Simulation summary

| formula | symmetry | system | theory | polarization contrast ratio of the wire grid at a wavelength of 419 nm [dB] | transmittance of the wire-grid polarizer at 419 nm [%] |
|---|---|---|---|---|---|
| Gd₃CuO₆ | P1̄, No. 2 | gap: HSE06, wavelength: 419, period: 114, width: 34, height: 172 | Meep, on r2SCAN+U with the gap of HSE06 | 8.1 | 81 |